Computed values

Task: estimate the PET-MAD-S 1.6 (machine-learned potential) result for Zr2GeSb3 (space group P-4m2).
Answer: V/N 22.8 Å3/atom

Task: estimate the GLLB-SC result for Ge$_{6}$SSe$_{3}$Te$_{2}$ (space group No. 156).
Answer: conduction-band effective mass 0.31 m_0

Task: estimate the rSCAN result for AlGeP (space group P3m1).
Answer: V/N 21.3 Å3/atom

Task: estimate the BLYP result for AlCd$_{2}$NS$_{2}$ (space group No. 36).
Answer: calculated bandgap 1.56 eV

Q: What does DFT (r2SCAN) give for AlAu$_{3}$ (space group No. 139) (same cell size and shape as Pd$_{3}$Al)?
A: The mean density of states in a window of roughly ±0.2 eV centred on E$_{F}$ is 0.252 states/eV per atom and the average Fermi velocity is 13.22 10⁵ m/s.

Task: estimate the DFT-PBEsol result for In$_{4}$Rb$_{4}$As$_{3}$P (space group No. 1) (same cell size and shape as K$_{4}$In$_{4}$As$_{3}$P).
Answer: hole conductivity effective mass (directional harmonic mean) 1.077 m_0

Task: estimate the DFT (r2SCAN) result for SnB$_{2}$VO$_{6}$ (space group No. 148) (uniaxially strained by -1.6% along [0001]).
Answer: V/N 10.7 Å3/atom

Task: estimate the MS-B86bl result for ZnPtPdTe$_{6}$ (space group No. 149) (remark: doubtful: it includes the strain energy of another functional's geometry).
Answer: ΔH$_{f}$ -0.30 eV per atom

Task: estimate the r2SCAN+D3(BJ) result for Hf3TiSe5Te3 (space group P3m1) (+2.4% uniaxial strain along [1-100], other dimensions held).
Answer: average nearest-neighbor distance ⟨d$_{NN}$⟩ 2.709 Å, minimum first-shell distance around Te 2.812 Å and longest Te bond length in the first coordination shell 2.862 Å

Q: What does DFT (r2SCAN) give for SbNiO$_{3}$ (space group No. 62) (remark: not the ground state)?
A: The mean density of states in a window of roughly ±0.4 eV centred on E$_{F}$ is 0.271 states/eV per atom, the spin polarization ratio near the Fermi energy is -6.55 % and the maximum local spin moment is 1.645 μ_B.

Q: What does hybrid DFT (HSE06) give for CsBrF6 (space group R-3m) (+3% uniaxial strain along [0001], other dimensions held)?
A: The calculated bandgap is 5.27 eV.

Task: estimate the MACE-MPA-0 (machine-learned potential) result for PtBaTeO$_{6}$ (space group No. 149).
Answer: shear modulus (VRH average) 38.63 GPa, VRH-averaged elastic modulus E 101.2 GPa, elastic constant C$_{11}$ 171.0 GPa, elastic constant C$_{12}$ 79.51 GPa, elastic constant C$_{13}$ 51.07 GPa and elastic constant C$_{33}$ 118.0 GPa